[r²SCAN+rVV10] a-Al0.52Lu0.21Hf0.18Si0.09O1.64 (remark: a learned potential made the glass): density = 5.79 g/cc
[r²SCAN+rVV10] a-As0.4Se0.35Ge0.25 (remark: a learned potential made the glass): density = 4.63 g/cc
[DFT (r2SCAN)] a-Si0.68Y0.25Al0.07O1.84 (remark: a learned potential made the glass): ΔE_form = -3.132 eV/atom
[hybrid DFT (HSE06)] amorphous aluminum-hafnium-oxygen (25 at.% Al, 12.5 at.% Hf and 62.5 at.% O), C atom occupying an Al site (C_Al) (remark: this method failed its lab check; a learned potential made the glass): site-to-site standard deviation of the ε(+1/0) transition level relative to the valence band maximum = 0.23 eV, site-to-site standard deviation of the ε(0/-1) transition level relative to the valence band maximum = 0.29 eV, site-to-site standard deviation of the ε(+1/-1) transition level relative to the valence band maximum = 0.09 eV
[hybrid DFT (HSE06)] amorphous Y2O3, Yb on Y's site (remark: this method missed its lab check; a learned potential made the glass): site-to-site standard deviation of the vertical transition level (-1 → 0) relative to the valence band maximum = 0.17 eV
[r²SCAN+rVV10] a-Se0.43Sb0.34As0.23 (remark: a learned potential made the glass; this method failed its lab check; its conductivities tend to be low): κAF at 300 K = 0.165 W m⁻¹ K⁻¹, 300 K thermal diffusivity = 0.122 mm²/s
[r²SCAN+rVV10] a-Al0.73La0.16Ti0.11O1.55 (remark: a learned potential made the glass; this method failed its lab check; its conductivities tend to be low): AF thermal conductivity at 600 K = 1.37 W m⁻¹ K⁻¹
[r²SCAN+rVV10] amorphous silicon aluminum oxynitride (Si0.68Al0.32O0.439N0.934) (remark: a learned potential made the glass): constant-volume specific heat (harmonic approximation, 100 K) = 0.187 J/(g K), constant-volume specific heat (harmonic approximation, 150 K) = 0.345 J/(g K), constant-volume specific heat (harmonic approximation, 200 K) = 0.489 J/(g K), constant-volume specific heat (harmonic approximation, 250 K) = 0.614 J/(g K), constant-volume specific heat (harmonic approximation, 300 K) = 0.718 J/(g K), constant-volume specific heat (harmonic approximation, 400 K) = 0.872 J/(g K)